{"formula": "zinc-blende gallium arsenide", "case": "(Si_{Ga} + Vac_{As}) complex, total spin moment of 0 μB in the +2 charge state and 1 μB in the +1 charge state, with a metastable structure in the +2 charge state", "xc": "r²SCAN + one-dimensional multiphonon theory with HSE06 coupling", "remark": "one charge is never the lowest (negative U); the pair isn't bound at some charges; one vibration describes it poorly; other routes probably dominate; such values missed their lab check badly, and real capture can be far faster", "σ_n(T = 300 K) for direct multiphonon capture of an electron at a defect of charge +2 [cm²]": 1.6e-16}
{"formula": "HZO (HfZrO4)", "sg": "Pc", "case": "Vac_{Zr}, ordered alloy, lowest-energy configuration for each charge state", "xc": "HSE06", "remark": "not checked against measurements", "formation enthalpy change ΔH_f of the defect (q = -2, E_F = E_VBM) at -1.5% hydrostatic volumetric strain [meV]": 106, "formation enthalpy change ΔH_f of the defect (q = -2, E_F = E_VBM) at +1.5% hydrostatic volumetric strain [meV]": -117, "formation enthalpy change of the defect in charge state -2 with -2% equibiaxial strain in the (001) plane, Fermi energy at the valence-band edge [meV]": -154, "formation enthalpy change of the defect in charge state -2 with +2% equibiaxial strain in the (001) plane, Fermi energy at the valence-band edge [meV]": -27, "change in defect formation energy at -1% strain under uniaxial stress along [100], charge state -2, Fermi level at the VBM [meV]": -95, "change in defect formation energy at +1% strain under uniaxial stress along [100], charge state -2, Fermi level at the VBM [meV]": 81}
{"formula": "the aqueous cleavage of the Si-N bond of Si(NHSiH3)2(NH2)-NHSiH3 (a cluster model of silicon nitride) by water", "case": "3 further explicit waters, in pure water, associative path", "xc": "r²SCAN-D4/SMD//B3LYP-D4", "remark": "this method missed its lab check; in ωB97M-V/SMD it lies below a neighboring minimum, so is no barrier from that side", "ΔG(separated reactants → Si-N cleavage TS3) at 25 °C [kJ/mol]": 18.0}
{"formula": "amorphous gallium zinc oxide with an atomic Ga:Zn ratio of 2:1", "case": "Zn atom (bonded to 4 O at 1.95 to 2.08 Å), defect-free, melt-quenched sample 1", "xc": "HSE06 on r²SCAN geometries", "remark": "such values missed their lab check; a learned potential made the glass", "⁶⁷Zn quadrupolar coupling constant C_Q [MHz]": -11.2}
{"formula": "anatase polymorph of TiO2 with 2 La and 1 Mo incorporated substitutionally at Ti sites for every 8 formula units", "case": "stress-free P1 structure, lowest-energy arrangement identified", "xc": "r²SCAN+rVV10", "remark": "not checked against measurements; the anatase cell is probably only metastable; the anatase cell is partly reconstructed", "effective CN of La atoms": 6.5, "maximum displacement of lanthanum atoms from their ideal sites [Å]": 0.76, "average Mo bond length [Å]": 1.838, "min. Mo bond length [Å]": 1.786, "effective CN of Mo atoms": 4.9, "maximum displacement of molybdenum atoms from their ideal sites [Å]": 0.87}
{"formula": "amorphous SiO2 surface with an OH density of 4.1 nm⁻²", "case": "reaction O-H* + O-Co(C5H5)* → (O)2Co* + CpH (later ligand exchange; following O-H* + CoCp2 → O-Co(C5H5)* + CpH; the grafted Co is bonded to one O and one OH of the surface), 1.45 nm² slab cell", "xc": "r²SCAN+rVV10", "remark": "one patch of a glass that a learned potential made", "R(H-C) in the transition-state geometry, new bond [Å]": 1.32, "R(O-H) in the transition-state geometry, bond broken [Å]": 1.36, "TS bond length r(Co–C), shortest of 5 bonds broken in the reaction [Å]": 2.19, "TS bond length r(Co–C), longest of 5 bonds broken in the reaction [Å]": 2.50, "lower bound on the TS imaginary frequency [1/cm]": 1132}
{"formula": "insertion reaction Al(CH3)2Cl + SiH2 → Al(SiH2Cl)(CH3)2 in the gas phase", "xc": "transition-state theory with Eckart tunneling on PBE0-D3(BJ)//ωB97X-D3(BJ)", "remark": "the same calculation in ωB97M-V missed its lab check on rates; in ωB97M-V at 300 °C it's limited by collisions, so only an upper bound; overstated, as the saddle lies below the reactants; may be far slower at low pressure", "log₁₀ of the second-order rate constant (cm³ molecule⁻¹ s⁻¹) in the infinite-pressure limit at 100 °C": -9.3, "log₁₀ of the second-order rate constant (cm³ molecule⁻¹ s⁻¹) in the infinite-pressure limit at 200 °C": -9.3, "log₁₀ of the second-order rate constant (cm³ molecule⁻¹ s⁻¹) in the infinite-pressure limit at 300 °C": -9.2, "log₁₀ of the second-order rate constant (cm³ molecule⁻¹ s⁻¹) in the infinite-pressure limit at 400 °C": -9.2}
{"formula": "zirconium disilicide (ZrSi2)", "sg": "Cmcm", "case": "P_{i}", "xc": "PBEsol + defect scattering theory", "remark": "not checked against measurements; a host atom left its site as it relaxed", "direction-averaged residual resistivity per atomic percent in the dilute limit [μΩ cm per at.%]": 55.8}
{"formula": "H-free amorphous silicon oxycarbide with 9 at.% C (Si42C10O64 model)", "case": "reaction Si-O + HF → Si-F + H-O of one molecule with one Si-O bond, one bond chosen as representative, 1.63 Å long, coordination 4 O at the attacked Si and 2 Si at the leaving O, angle at that O 134°", "xc": "rev-vdW-DF2 on r²SCAN+rVV10 geometries", "remark": "not checked against measurements; the glass is a bond-switching model", "E(pre-reaction complex) − E(empty glass) − E(free molecule) [eV]": -0.28}
{"formula": "an antiparallel bilayer of SnSe2 on HfSe2 in AbC AcB stacking", "case": "sites lettered from the bottom, anions in capitals, strained to a common lattice", "xc": "HSE06 on r²SCAN+rVV10 geometries", "remark": "not checked against measurements", "VBM at Γ relative to the vacuum level above [eV]": -6.184, "VBM weight on layer 1 from the bottom [%]": 99, "VBM weight on layer 2 from the bottom [%]": 1, "E_C(M) − E_vac,top [eV]": -5.031, "wavefunction weight on layer 1 from the bottom at the conduction band edge E_c [%]": 2, "wavefunction weight on layer 2 from the bottom at the conduction band edge E_c [%]": 98}
{"formula": "the reaction H2* + Br* → HBr* + H* on Si-terminated C54-TiSi2(111)", "xc": "harmonic transition-state theory on r²SCAN+rVV10//rev-vdW-DF2", "remark": "the same calculation in rev-vdW-DF2 missed its lab check on barriers; DFT didn't follow the whole path", "log10 of the forward rate constant in s⁻¹ at 200 °C, per site at unit coverages": 0.2, "log10 of the forward rate constant in s⁻¹ at 300 °C, per site at unit coverages": 1.8, "log10 of the forward rate constant in s⁻¹ at 400 °C, per site at unit coverages": 2.9, "log10 of the backward rate constant in site⁻¹ s⁻¹ at 300 °C and unit coverages": 10.5}
{"formula": "Rh2Si", "sg": "Pnma", "case": "Si vacancy", "xc": "r²SCAN + transition-state theory with r²SCAN vibrations", "remark": "this method missed its lab check on diffusion in compounds; a lower path may exist", "log10 of the defect diffusion coefficient along the b axis in cm²/s at 300 °C": -26.3}
{"formula": "ferroelectric orthorhombic zirconia", "case": "P_{O}, substitutional site 4a, first coordination shell 3 × Zr and 1 × O, average site-to-neighbour distance 2.23 Å", "xc": "HSE06", "remark": "an unsure finite-size correction; the host's gap may be too narrow; not checked against measurements", "transition level ε(5+/3+) measured from the VBM [eV]": 2.63, "transition level ε(5+/3+) measured down from the CBM [eV]": 2.90}
{"formula": "the reaction CH2NH2* → CH2* + NH2* on Mo(110)", "xc": "harmonic transition-state theory on RPBE//rev-vdW-DF2", "log₁₀ of the forward rate constant k_f (s⁻¹) at 200 °C": 5.5, "log₁₀ of the forward rate constant k_f (s⁻¹) at 300 °C": 6.9, "log₁₀ of the forward rate constant k_f (s⁻¹) at 400 °C": 7.8, "log10 of the backward rate constant in site⁻¹ s⁻¹ at 300 °C and unit coverages": -2.5}
{"formula": "bare TiN(100)", "case": "Cl atom (bonded to Ti of the surface) of the adsorbed product of the step MoO2Cl2 → MoO2Cl* + Cl*, coverage 0.86 per nm²", "xc": "PBEsol ΔSCF on r²SCAN+rVV10 geometries", "remark": "not checked against measurements; the product may have lower forms", "Cl 2p3/2 binding energy shift relative to Cl bonded to Mo in gas-phase MoO2Cl2 (work function of the adsorbate-free surface added) [eV]": -5.67}
{"formula": "charge-compensated Mg-doped tetragonal Hf0.5Zr0.5O2 (P42/nmc) with Mg on 3.12% of cation sites and vacancies on 1.56% of O sites", "case": "Zr16Hf15MgO63 SQS supercell, one configuration, matched to the polar phase's (111) plane at +1% biaxial strain, own lowest-energy orientation", "xc": "LDA", "remark": "the same calculation in r2SCAN+rVV10 missed its lab check; the tetragonal cell is distorted, and is tetragonal only on average", "energy relative to the polar orthorhombic Pca2_1 film [meV per formula unit]": 20.0}